DFT results

crystal  space group  system  functional  result
cubic MgIn₇  Fm-3m  Ca_Mg, 1 of 4 replaced  DFT (r2SCAN)  lattice constant a 9.346 Å; mean distance from the doped site to its 12 nearest neighbours 3.361 Å; change in volume per atom 0.891 %
L12 TiCo3  Pm-3m  As substituting for Co, 1 in 24  DFT-PBEsol  lattice constant a 3.539 Å